Calculated properties

Within r2SCAN, Ge2Si4C (Cm) is found to have a density of states within about 0.4 eV of the Fermi energy of 0.052 states/eV per atom.

Ta3VW2N6 (Pmm2) (biaxial ε∥ = -1.5%, (001) plane) was studied in PBEsol, where its density of states within about 0.4 eV of the Fermi energy equals 0.333 states/eV per atom, its elastic strain energy equals 12.57 meV per atom and its average in-plane normal stress (+ tensile, − compressive) equals -13.22 GPa.

Within PBE, Be2Mn (P6_3/mmc) (biaxial ε∥ = -0.8%, (0001) plane) is found to have a density of states within about 0.4 eV of the Fermi energy of 0.654 states/eV per atom, an elastic strain energy of 1.637 meV per atom and an average in-plane normal stress (+ tensile, − compressive) of -3.793 GPa.

Within LDA, Cu3Zn5O8 (Amm2) is found to have a density of states within about 0.4 eV of the Fermi energy of 0.519 states/eV per atom.

Al6N5P (P3m1) was studied in LDA, where its density of states within about 0.4 eV of the Fermi energy equals 0.079 states/eV per atom.

Hf3Ti3Al6C10 (P-3m1) (at the lattice parameters of Hf3V3Al6C10) was studied in r2SCAN, where its density of states within about 0.4 eV of the Fermi energy equals 0.109 states/eV per atom.

Within PBE, PtNiSi2 (P2_1) (biaxial ε∥ = +3%, (001) plane) is found to have a density of states within about 0.4 eV of the Fermi energy of 0.323 states/eV per atom and an average in-plane normal stress (+ tensile, − compressive) of 4.019 GPa.

NaInSTe (Pmm2) was studied in PBE (remark: doubtful), where its density of states within about 0.4 eV of the Fermi energy equals 0.356 states/eV per atom.

Within r2SCAN, W2GeSi3 (Pm) (+3% uniaxial strain along [001]) is found to have a density of states within about 0.4 eV of the Fermi energy of 0.129 states/eV per atom, an elastic strain energy of 16.28 meV per atom and a stress along the uniaxial loading direction (positive for tension) of 12.15 GPa.

Within PBEsol, GeZr2NbO8 (P-4m2) (remark: doubtful) is found to have a density of states within about 0.4 eV of the Fermi energy of 0.211 states/eV per atom.

HfVTi2O8 (Cmm2) (biaxial ε∥ = +1%, (100) plane) was studied in PBE (remark: doubtful: the average over energy may be far from the value at the Fermi level itself, and can even change the other way), where its density of states within about 0.4 eV of the Fermi energy equals 0.258 states/eV per atom.

Pd2Cd (P6_3/mmc) was studied in PBEsol, where its density of states within about 0.4 eV of the Fermi energy equals 0.625 states/eV per atom.